{"formula": "cubic Co4InO8(001) surface", "sg": "F-43m, cubic", "case": "8.1 Å thick film", "xc": "r²SCAN", "surface energy σ [J/m2]": 0.87}
{"formula": "tetragonal Nb4N5(100) surface", "sg": "I4/m, tetragonal", "case": "10.2 Å thick film", "xc": "PET-OMAD-S (machine-learned potential)", "surface energy σ [J/m2]": 1.87}
{"formula": "tetragonal MgSc2Ni(110) surface", "sg": "P4/mmm, tetragonal", "case": "6.8 Å thick film", "xc": "HSE12s", "remark": "doubtful: it includes the strain energy of another functional's geometry", "surface energy σ [J/m2]": 1.21}
{"formula": "monoclinic PtPd6Au2(100) surface", "sg": "C2/m, monoclinic", "case": "16.7 Å thick film", "xc": "PBEsol", "surface energy σ [J/m2]": 1.80}
{"formula": "tetragonal BaMgAg(100) surface", "sg": "I4/mmm, tetragonal", "case": "9.4 Å thick film", "xc": "PBEsol+D3(BJ)", "remark": "doubtful: it includes the strain energy of another functional's geometry", "surface energy σ [J/m2]": 0.78}
{"formula": "PuMn2Si2", "sg": "I4/mmm", "case": "(100) surface, 5.7 Å film", "xc": "LDA", "remark": "doubtful", "surface energy σ [J/m2]": 2.47}
{"formula": "monoclinic RuRh2Pt6(001) surface", "sg": "C2/m, monoclinic", "case": "7.8 Å thick film", "xc": "r2SCAN-L", "surface energy σ [J/m2]": 2.26}
{"formula": "hexagonal Pd2AgZn6(10-10) surface", "sg": "P-62m, hexagonal", "case": "6.4 Å thick film", "xc": "r²SCAN", "surface energy σ [J/m2]": 1.23}
{"formula": "tetragonal Ag8Al(100) surface", "sg": "I4/mmm, tetragonal", "case": "12.8 Å thick film", "xc": "PET-OMAD-S (machine-learned potential)", "surface energy σ [J/m2]": 1.23}
{"formula": "tetragonal BSi2As(110) surface", "sg": "I-42d, tetragonal", "case": "9.0 Å thick film", "xc": "HSE06", "remark": "doubtful: it includes the strain energy of another functional's geometry", "surface energy σ [J/m2]": 1.74}
{"formula": "Zr3FeN", "sg": "Cmcm", "case": "(110) surface, 9.3 Å film", "xc": "r²SCAN", "surface energy σ [J/m2]": 2.07}
{"formula": "tetragonal Mg3BN3(110) surface", "sg": "P4/mmm, tetragonal", "case": "6.5 Å thick film", "xc": "HSE12s", "remark": "doubtful: it includes the strain energy of another functional's geometry", "surface energy σ [J/m2]": 0.80}